Simulation summary

- BF<sub>3</sub> on the (110) surface of molybdenum: optB88-vdW//rev-vdW-DF2 (remark: the same calculation in rev-vdW-DF2 missed its lab check) adsorption energy, with more negative values meaning stronger binding -0.66 eV, E<sub>f</sub> [HF(g)/BH<sub>3</sub>(g)/H<sub>2</sub>(g) reference] -4.89 eV
- shorted thin-film capacitor of wurtzite-structured AlN(0001) with Ni-terminated NiSi<sub>2</sub>(001) as top and bottom electrodes, 8 cation layers in the film, NiSi<sub>2</sub> (CaF2 prototype) strained to the film's in-plane lattice, sharp-interface monodomain model: r2SCAN+rVV10 (remark: the same calculation in HSE06 missed its lab check; an electrode reconstructed) electron barrier height for polarization directed away from the interface 2.92 eV, electron barrier Φ<sub>e</sub> at the interface with positive bound polarization charge 2.19 eV, Φ<sub>p</sub> (P pointing away from the interface) 1.99 eV, Φ<sub>p</sub> (P pointing toward the interface) 2.71 eV
- dissociative electron attachment to gas-phase AlHCl2 yielding H⁻ and AlCl2: PBE0-D3(BJ)//ωB97X-D3(BJ) (remark: not checked against measurements) thermodynamic threshold energy at 0 K 2.77 eV
- wurtzite CdSe (space group P6<sub>3</sub>mc), Zr substituting for Cd (Zr<sub>Cd</sub>), atoms exchanged with reservoirs of the pure elements: r2SCAN+rVV10 with HSE06 band edges (remark: not checked against measurements) formation energy (E<sub>F</sub> = E<sub>g</sub>/2) -1.51 eV, equilibrium charge state for a mid-gap Fermi level 2 e
- (31-44) twin boundary in zirconium with the hexagonal close-packed structure: RPBE (remark: not checked against measurements; a lower structure may exist; the work of separation may be too high; may not be converged; may depend on the cell's size; the boundary is a wide layer) W<sub>sep</sub> (work of separation) 2.50 J/m^2
- amorphous HfO2 with 6.7 OH per nm², reaction C5H13O3Si* + H* → C5H14O3Si at a full inhibitor layer of trimethoxy(propyl)silane (bound by Si(nPr)(OMe)3 + H* → SiC5H13O2* + CH4O; 2.5 per nm²), 1.19 nm² cell: transition-state theory on optB88-vdW//r2SCAN+rVV10 (remark: r2SCAN+rVV10 missed its lab check on layers' densities and losses; a higher saddle may lie on the way; one patch of a glass that a learned potential made; the loss may only thin the layer) log10(net TOF / s⁻¹) at 150 °C, without competing reactions -4.5, log10(net TOF / s⁻¹) at 250 °C, without competing reactions 0.5, log10(net TOF / s⁻¹) at 350 °C, without competing reactions 3.9, log10(net TOF / s⁻¹) at 450 °C, without competing reactions 6.3
- a shorted capacitor of tetragonal (P4mm) BaTiO3 (001) between RuO2-ended SrRuO3(001) electrodes, 17 cation planes thick, ending in BaO, cubic perovskite SrRuO3 strained to fit the film, abrupt single-domain model, with Pb in place of all the outermost cations at its top interface: r2SCAN+rVV10 (remark: not checked against measurements) E<sub>up</sub> − E<sub>down</sub> per unit area 0.04 J/m^2, top-contact voltage for zero energy difference between opposite polarizations, to linear order -0.09 V
- model 3 of the SiO<sub>2</sub>/Si(001) interface, Si atom (bonded to 4 O at 1.53 to 1.69 Å; 1.5 Å from the defect's centre; 4.0 Å into the amorphous SiO2 from the interface) at an O dangling bond (backed by one Si) (charge -1; 5.5 Å into the amorphous SiO2 from the interface) in a stack: HSE06 ΔSCF (remark: atoms' shifts narrowly missed their lab check; one small model of the interface; the frozen core made Si's shifts 12% too large in test molecules) defect-induced shift in the Si 2p binding energy of the same atom -2.72 eV